In3As2Sb (Cm) by DFT-r2SCAN -> relative energy taking the Cm atomic ordering with 44% unlike-species pairs as zero 1.193 meV atom⁻¹